With r2SCAN+rVV10, we obtain for the reaction [C2H4O]H* + MoO2Cl2 → [C2H4O]MoO2Cl* + HCl at a full inhibitor layer of ethanol (bound by EtOH → C2H5O* + ½ H2; 4.2 per nm²) on bare platinum(111) (cell footprint 1.67 nm²) (remark: not checked against measurements; the reference layer relaxed to a lower form) a reaction energy to the adsorbed products, relative to the separated reactants of -0.40 eV. With rev-vdW-DF2, we obtain for the reaction Al(N(CH3)2)3* + RhCl3* → Al(N(CH3)2)3Cl* + RhCl2* on Al/Rh-terminated RhAl(110) (remark: this method puts whole depositions too far uphill) a surface reaction energy ΔE, each adsorbate in its own cell of -0.72 eV. With DD-r2SCAN + one-dimensional multiphonon theory with HSE06 coupling, we obtain for an oxygen divacancy in monoclinic InGaZnO4 (IGZO) (space group P2/m) (ordered cations, at the O sites with nearest neighbours 1 Ga + 3 In (d_avg = 2.15 Å) and 1 Ga + 3 In (d_avg = 2.15 Å), spin moment 1 μB in the +3 charge state and 0 μB in the +2 charge state) (remark: one charge is never the lowest (negative U); from an extrapolated curve; near or past the s-wave limit, so it only shows fast capture; such values missed their lab check badly, and real capture can be far faster) an electron-capture cross section of the +3 charge state at 300 K, direct multiphonon process of 5.5e-16 cm². With one-shot HSE06 on r2SCAN+rVV10 orbitals and geometries, we obtain for an unsupported (001) nanosheet comprising 6 cationic layers of m-HfO2 (P21/c) (2×1 cell, bare, doped with 2 N for O and 1 O vacancy per 53 Å² cell, dopants in the outermost cation layer) (remark: not checked against measurements; the k-mesh can miss a band edge) an IE (dopant-side face) of 7.58 eV, an IP (far surface) of 7.66 eV, an electron affinity (E_vac − EC), near-dopant face of 2.69 eV, an electron affinity of the far surface of 2.77 eV and a calculated energy gap (counting any surface states) of 4.89 eV. With HSE06, we obtain for a B-for-Ga substitution in β-gallium oxide (at the 4i position with 4 O nearest neighbours at 1.85 Å on average) a luminescence band width at 300 K for capture of an electron by the defect with charge +1 of 0.85 eV. With ωB97M-V//ωB97X-D3(BJ), we obtain for gaseous SnMeI2 (name: diiodo(methyl)tin) (remark: not checked against measurements; probably a little low, as the bonds to iodine come out too short) a vertical electron affinity of 2.46 eV and a VDE (anion) of 3.54 eV. Calculations on the aqueous cleavage of the Si-O bond of Si(CH3)-O at a corner of the cage Si4O6, whose other corners bear H (a cluster model of a low-k organosilicate) by HF with H3O⁺ (3 additional explicit water molecules, 1 M preassociated etchant, associative pathway) with LC-ωPBE-D3(BJ)/SMD//B3LYP-D4 (remark: this method missed its lab check) yield a free energy of activation ΔG_act (25 °C, max. rise from reactants or any prior minimum) of 76.4 kJ/mol and a common logarithm of the transition-state theory (TST) rate per bond per second with 1 molar pre-associated etchant at 25 °C of -0.6. Calculations on the reaction 7/2 [Al(N(CH3)2)3]2(g) + TiF4(g) → Al3Ti(s) + 4 Al(N(CH3)2)2F(g) + 13 CH3NCH2(g) + 13/2 H2(g) with RPBE//rev-vdW-DF2 (remark: this method missed its lab check, putting depositions too far uphill) yield a reaction energy without zero-point or thermal corrections of 16.98 eV, a Gibbs free energy change at 200 °C for gaseous reactants and products each at 1 bar of -0.27 eV, a Gibbs free energy change at 300 °C for gaseous reactants and products each at 1 bar of -3.34 eV and a Gibbs free energy change at 400 °C for gaseous reactants and products each at 1 bar of -6.41 eV. Calculations on Mg_B in free-standing monolayer h-BN with HSE06 (remark: depends on the cell's size; a lower bound, as the guest's own compounds aren't counted; not checked against measurements) yield an E_f(q = 0), B-rich, μ_Mg = μ(hcp Mg) of 6.17 eV and an E_f(q = 0), N-rich, μ_Mg = μ(hcp Mg) of 3.50 eV. Calculations on anti-site disordering in cubic IrAl (space group Pm-3m) (long-range order parameter S = 0.00, with 1 fully ordered and 0 fully disordered) with PBEsol (remark: the lattice partly rebuilt itself on relaxing; a cell changed shape, which a film might not allow) yield an rms displacement u_rms of atoms from their lattice sites of 0.63 Å and a largest principal strain against the perfect crystal at equal volume (in any cell, uncertain by up to 2 points) of 4.9 %. With r2SCAN+rVV10+SOC, we obtain for interstitial C inside the layer in free-standing monolayer 2H-WSe2 (remark: the same atoms are lower as another defect; such values missed their lab check) a charge-state transition level (+/0) referenced to the VBM of -0.40 eV, a charge-state transition level (+/0) under the CBM of 1.81 eV and an absolute (+1/0) transition level (vacuum level = 0) of -5.49 eV. Calculations on the gas-phase reaction AsCl2 → AsCl + Cl with a collision-limit estimate on ωB97M(2)//PBE0-D3(BJ) (remark: not checked against measurements) yield a common logarithm of an upper bound on the high-pressure-limit rate constant in s⁻¹ at 200 °C of -18.0, a common logarithm of an upper bound on the high-pressure-limit rate constant in s⁻¹ at 300 °C of -12.2 and a common logarithm of an upper bound on the high-pressure-limit rate constant in s⁻¹ at 400 °C of -8.0. Calculations on the reaction O-[C3H9Si]* + SiH(NMe2)3 → O-SiH(NMe2)2* + [C3H9Si]NMe2 (SiH(NMe2)3 = tris(dimethylamino)silane) at a full inhibitor layer of (dimethylamino)trimethylsilane (bound by SiMe3(NMe2) + H* → SiC3H9* + C2H7N; 2.8 per nm²), less one molecule per cell, on a-SiO2 (4.1 OH/nm²) (cell footprint 1.45 nm²) with r2SCAN+rVV10 (remark: one patch of a glass that a learned potential made; the slab has a lower form) yield an atoms-in-molecules (AIM) charge of the reacting O atom at the transition state of -1.61 e and an atoms-in-molecules (AIM) charge of the reacting N atom at the transition state of -1.56 e. Calculations on interstitial Fe in GeSi3 (space group P-4m2) (an ordered alloy) with r2SCAN with HSE06 band edges (remark: a lower state may be missing; such peaks were too low in GaN; this method missed its lab check on levels) yield a luminescence band maximum for radiative capture of an electron by the defect with charge +1 of 0.47 eV. Calculations on the gas-phase ion-pair formation e⁻ + Ti(NH2)(NMe2)2 → Ti(NH2)(NMe2)⁺ + NMe2⁻ + e⁻ with ωB97M-V//ωB97X-D3(BJ) (remark: not checked against measurements) yield a reaction threshold energy from thermochemistry at 0 K of 9.05 eV. Calculations on HCOOH* dissociation to CHOH* + O* on Cl/Mo(110) with 8.9 Cl atoms/nm² (1.12 nm² of surface per periodic cell) with rev-vdW-DF2 (remark: this method missed its lab check on clean surfaces' barriers; the layer rearranges into a higher form than its reference, and a lower one may exist) yield an ETS − EIS, with the adsorbed reactant as initial state of 0.50 eV and an activation energy of the reverse reaction from the separately adsorbed products of 0.98 eV. Calculations on Ta(CH3O)5 adsorbed on Si-terminated TaSi2(10-12) with r2SCAN+rVV10//rev-vdW-DF2 (remark: the same calculation in rev-vdW-DF2 missed its lab check) yield an E_ads (negative if bound) of -2.05 eV and a formation energy relative to Ta(s), CH4(g), H2O(g) and H2(g) of 0.36 eV. Calculations on gaseous Co(allyl)(CO)3 (name: (allyl)tricarbonylcobalt) with B2GP-PLYP-D3(BJ)//ωB97X-D3(BJ) (remark: not checked against measurements; spin-contaminated) yield a vertical detachment energy of the isomerized anion of 1.85 eV. Calculations on the Si-N bond-breaking reaction in wet etching of silicon nitride by aqueous HF plus H3O⁺ (cluster model SiF3-NH2) (3 additional explicit water molecules, 1 M preassociated etchant, associative pathway) with ωB97M-V/C-PCM//B3LYP-D4 (remark: this method missed its lab check; the change with temperature is unreliable; ωB97M-V's Si-N barriers are far below those from measured etch rates) yield a common logarithm of the transition-state theory (TST) rate per bond per second with 1 molar pre-associated etchant at 80 °C of 2.2. With dielectric-dependent range-separated hybrid r2SCAN, we obtain for N adatom defect on a suspended 1T-SnS2 monolayer (remark: the same atoms are lower as another defect; such values missed their lab check) a charge-state transition level (+/0) referenced to the VBM of 1.40 eV, a charge-state transition level (+/0) under the CBM of 2.18 eV, an absolute (+1/0) transition level (vacuum level = 0) of -6.62 eV, a charge-state transition level (0/−) referenced to the VBM of 2.61 eV, a charge-state transition level (0/−) under the CBM of 0.97 eV and an absolute (0/-1) transition level (vacuum level = 0) of -5.41 eV. Calculations on A15 Mo3Al (space group Pm-3n) ((110) top surface, current along [001], single crystal with fully diffuse surfaces) with r2SCAN + a Boltzmann size-effect model (remark: not checked against measurements; its bulk resistivity comes from a calculation that missed its lab check) yield a ρ_film (5 nm, 295 K) of 37.2 uOhm cm, a ρ_film (10 nm, 295 K) of 29.4 uOhm cm and a ρ_film (20 nm, 295 K) of 25.2 uOhm cm. Calculations on an interstitial H2 molecule in amorphous In-Ga-Zn oxide (In:Ga:Zn = 2:1:3) (mean over sites beside voids, Fermi level at the conduction band minimum, against H2 gas) with r2SCAN (remark: a learned potential made the glass; not checked against measurements) yield a formation energy of the 0 charge state without dissociation of H2 of 0.23 eV. With HSE06-D3(BJ)//r2SCAN+rVV10, we obtain for the reaction Hf(NEtMe)4 → Hf(NEtMe)3* + NEtMe* (dissociative adsorption) on adsorbate-free Si(100) reconstructed p(2×2) with buckled dimers (cell cross-section 1.18 nm² parallel to the surface) (remark: r2SCAN+rVV10 missed its lab check on barriers; a higher saddle may lie on the way; a lower path may exist; crowded by its periodic images; other bonds change too; the saddle may be that of another motion) a reverse activation energy of 1.42 eV. With HSE06 at r2SCAN's lattice, we obtain for a Zn-for-Al substitution next to the H interstitial in α-alumina (space group R-3c) (C1-symmetric defect with net charge 0) a hydrogen–oxygen bond distance in the defect center of 0.987 Å and a H···O distance from the defect H atom to the nearest acceptor it points toward of 1.746 Å. With CCSD(T)//ωB97X-D3(BJ), we obtain for gaseous TiCl(NH3) (name: amminechlorotitanium) (remark: not checked against measurements; a ground state's spin is unsure) a vertical ionization energy of 6.03 eV, an adiabatic ionization energy of 5.74 eV, a vertical electron affinity of 0.74 eV and an EA_ad of 0.81 eV. Calculations on tetragonal (P42/nmc) HfO2 with In on 6.25% of the cation sites and Nb on 6.25% of the cation sites (stress-free, one quasi-random Hf28In2Nb2O64 cell) with LDA (remark: not checked against measurements; the tetragonal cell is distorted, and is tetragonal only on average) yield a shortest pseudocubic lattice parameter of 5.020 Å, a second-longest pseudocubic lattice parameter of 5.022 Å and a longest edge of the pseudocubic cell of 5.134 Å. With harmonic transition-state theory on r2SCAN+rVV10//rev-vdW-DF2, we obtain for the surface reaction Ir(CH2CHCHCH2)_ads → Ir(CH2CHCCH2)_ads + H_ads on single-crystal Ir(111) (remark: the same calculation in rev-vdW-DF2 missed its lab check on barriers) a log10(kf/s⁻¹) at 200 °C of 5.0, a log10(kf/s⁻¹) at 300 °C of 6.2, a log10(kf/s⁻¹) at 400 °C of 7.0 and a log10 of the site-normalized backward rate constant in s⁻¹ at unit coverages, 300 °C of 6.4. Calculations on a Ga atom (bonded to 3 N at 1.94 to 2.09 Å and 1 Ga at 2.67 Å; 1.8 Å from the defect's centre; 0.7 Å into the GaN from the interface at the Ga face (0001) of GaN) at an N vacancy (charge -1; 1.4 Å into the GaN from the interface at the Ga face (0001) of GaN) in a stack of Si3N4 on the polar faces of GaN with PBEsol ΔSCF on HSE06 geometries (remark: atoms' shifts narrowly missed their lab check; one small model of the interface) yield a Ga 2p core-level shift (CLS) from the mean binding energy inside the GaN in the absence of the defect of -0.75 eV, a ΔE_init(Ga 2p) relative to the mean binding energy inside defect-free GaN of -0.33 eV and a screening part of ΔBE(Ga 2p) vs. avg. BE inside defect-free GaN of -0.42 eV. With r2SCAN, we obtain for an O atom (bonded to 3 In; 2.99 Å from the defect) at interstitial H (charge -1; as a hydroxyl; nearest metals In at 2.6 Å, In at 2.6 Å, In at 2.8 Å, In at 2.9 Å and In at 3.0 Å) in amorphous In-Ga-Zn-O (In:Ga:Zn = 10:1:1) (remark: not checked against measurements; a learned potential made the glass; it may ionize in a larger cell; metals trap two of the electrons, and in HSE06 such forms are almost never as stable as charge +1; includes a lasting rearrangement of the glass; without the cell's charged background, about 0.2 eV higher per unit of positive charge; with the core hole its sign may differ) an O 1s XPS binding energy shift (initial-state approximation) referenced to the mean of all O sites in the defect-free film of -0.54 eV and a ΔEB(O 1s, initial state) with respect to the same site in the defect-free cell of -0.31 eV. Calculations on the conversion of [In(OH)3(H2O)3] (OC-6, S = 0) into [In(OH)3(H2O)2] (TBPY-5, S = 0) under aqueous conditions (equation balanced using liquid H2O) with PBE0-D3(BJ)/SMD//B3LYP-D4 with no outer waters (remark: not checked against measurements) yield a change in standard Gibbs free energy at 25 °C of -8.6 kJ/mol. Calculations on the RuO4/Ru(10-11) adsorption system with detailed balance with unit sticking on rev-vdW-DF2 (remark: this method missed its lab check on binding energies; some starts fell apart, so it may be short-lived) yield a log10 of the thermal desorption rate constant k_des in s⁻¹ at 200 °C of -48.8, a log10 of the thermal desorption rate constant k_des in s⁻¹ at 300 °C of -37.4 and a log10 of the thermal desorption rate constant k_des in s⁻¹ at 400 °C of -29.4. With rev-vdW-DF2, we obtain for the decomposition of adsorbed cyclo[C(CH2CH3)(SiH2)CHCHCHCH] to surface-bound ethylcyclopentadienyl and SiH2 on the silicon-terminated (011) face of IrSi (lattice constants b < a < c) (remark: not checked against measurements) a surface reaction energy ΔE, each adsorbate in its own cell of 0.09 eV.